DFT-PBEsol gives AlB2-type magnesium diboride a conduction-electron mean free path at room temperature of 19.53 nm.
DFT-PBEsol gives rock salt yttrium monoselenide [Fm3̄m] a conduction-electron mean free path at room temperature of 3.601 nm.
DFT-PBEsol gives rock-salt ScS [Fm-3m] a conduction-electron mean free path at room temperature of 3.136 nm.
DFT-PBEsol gives fluorite-type Ga₂Pt [Fm3̄m] a conduction-electron mean free path at room temperature of 7.913 nm.
DFT (r2SCAN) gives bcc niobium a conduction-electron mean free path at room temperature of 2.394 nm.
DFT-PBEsol gives face-centered cubic iridium a conduction-electron mean free path at room temperature of 9.127 nm.
DFT (r2SCAN) predicts that bcc vanadium (external pressure of 16 GPa) has a conduction-electron mean free path at room temperature of 1.633 nm.
DFT-PBEsol predicts that AuCu3-type ScIn3 [Pm-3m] has a conduction-electron mean free path at room temperature of 8.545 nm.
DFT-PBEsol gives CuPt₇ [Fm3̄m] a conduction-electron mean free path at room temperature of 7.339 nm.
DFT-PBEsol predicts that bcc molybdenum (external pressure of 15 GPa) has a conduction-electron mean free path at room temperature of 13.95 nm.
DFT-PBEsol predicts that beryllium [P6₃/mmc] has a conduction-electron mean free path at room temperature of 60.91 nm.
DFT (r2SCAN) gives Sn₂SrSi₂ [P3̄m1] (remark: doubtful) a conduction-electron mean free path at room temperature of 10.55 nm.